First-principles data

Q: What does PBEsol, for the best-conducting or the mean polarisation give for barium bismuthate (BaBiO$_3$) (space group Pm$\bar{3}$m) (wavelength: 633, thickness: 10)?
A: The energy of the lowest-lying plasmon mode for the most conducting or the mean polarization is 1.66 eV and the photon energy at which the imaginary part of the interband dielectric function reaches 1 (highest-conductivity polarization or polarization average) is 2.38 eV.

Q: What does r²SCAN, for the best-conducting or the mean polarisation give for intermetallic Hf$_2$Zn$_3$ (space group Cmcm) (remark: above a zero of ε1 at 2.89 eV that is too damped to count)?
A: The energy of the lowest-lying plasmon mode for the most conducting or the mean polarization is 16.30 eV.